Computed values

r²SCAN+U gives Li₂VO(SO₄)₂ [I4cm, tetragonal] a mean Bader charge on lithium atoms of 0.91 e, a mean Bader charge on vanadium atoms of 2.14 e, a mean Bader charge on sulfur atoms of 4.10 e and a mean Bader charge on oxygen atoms of -1.35 e. r²SCAN+rVV10 predicts that Mg₂BrCl₃ [R3̄m, rhombohedral] has a mean Bader charge on magnesium atoms of 1.73 e, a mean Bader charge on bromine atoms of -0.83 e and a mean Bader charge on chlorine atoms of -0.88 e. r2SCAN predicts that Y₂Cu₄GeSi₃ [P4̄m2, tetragonal] has a mean Bader charge on yttrium atoms of 1.73 e, a mean Bader charge on copper atoms of -0.48 e, a mean Bader charge on germanium atoms of -0.32 e and a mean Bader charge on silicon atoms of -0.41 e. r2SCAN gives Y2Cu3Ga [Imm2] a mean Bader charge on yttrium atoms of 1.71 e, a mean Bader charge on copper atoms of -0.88 e and a mean Bader charge on gallium atoms of -0.78 e. r²SCAN+rVV10 gives KSrCuI₄ [P2₁/m, monoclinic] a mean Bader charge on potassium atoms of 0.85 e, a mean Bader charge on strontium atoms of 1.56 e, a mean Bader charge on copper atoms of 0.34 e and a mean Bader charge on iodine atoms of -0.69 e. r²SCAN+rVV10 gives Rb₂SnTeSe₂ [P1̄, triclinic] a mean Bader charge on rubidium atoms of 0.81 e, a mean Bader charge on tin atoms of 1.12 e, a mean Bader charge on tellurium atoms of -0.83 e and a mean Bader charge on selenium atoms of -0.96 e. r²SCAN+U gives Mn₅SnO₈ [P1, triclinic] a mean Bader charge on manganese atoms of 1.64 e, a mean Bader charge on tin atoms of 2.37 e and a mean Bader charge on oxygen atoms of -1.32 e. r2SCAN gives Mg₄Pd₂PtAu [R3̄m, rhombohedral] a mean Bader charge on magnesium atoms of 1.61 e, a mean Bader charge on palladium atoms of -1.28 e, a mean Bader charge on platinum atoms of -2.12 e and a mean Bader charge on gold atoms of -1.76 e. r2SCAN predicts that YHfCu10 [Pmmm] has a mean Bader charge on yttrium atoms of 1.74 e, a mean Bader charge on hafnium atoms of 1.71 e and a mean Bader charge on copper atoms of -0.34 e. r2SCAN predicts that Pd5SnTe [P4/mmm] has a mean Bader charge on palladium atoms of -0.21 e, a mean Bader charge on tin atoms of 0.83 e and a mean Bader charge on tellurium atoms of 0.24 e. r²SCAN+U+rVV10 gives CuSb2Xe2F16 [P21/c] a mean Bader charge on copper atoms of 1.52 e, a mean Bader charge on antimony atoms of 3.40 e, a mean Bader charge on xenon atoms of 1.32 e and a mean Bader charge on fluorine atoms of -0.68 e. r2SCAN predicts that Zr2ZnSi [Amm2] has a mean Bader charge on zirconium atoms of 1.38 e, a mean Bader charge on zinc atoms of -1.18 e and a mean Bader charge on silicon atoms of -1.57 e. r²SCAN+U predicts that BaYFe₂O₅ [Pmma, orthorhombic] has a mean Bader charge on barium atoms of 1.56 e, a mean Bader charge on yttrium atoms of 2.25 e, a mean Bader charge on iron atoms of 1.58 e and a mean Bader charge on oxygen atoms of -1.39 e. r2SCAN gives NiZnGa [Pmmm, orthorhombic] a mean Bader charge on nickel atoms of -0.44 e, a mean Bader charge on zinc atoms of 0.21 e and a mean Bader charge on gallium atoms of 0.23 e. r²SCAN+rVV10 gives C₉H₁₈N₄O₂ [P1̄, triclinic] a mean Bader charge on carbon atoms of 0.58 e, a mean Bader charge on hydrogen atoms of 0.12 e, a mean Bader charge on oxygen atoms of -1.26 e and a mean Bader charge on nitrogen atoms of -1.22 e. r2SCAN gives NbMnGe [Pnma] a mean Bader charge on niobium atoms of 0.98 e, a mean Bader charge on manganese atoms of 0.21 e and a mean Bader charge on germanium atoms of -1.19 e.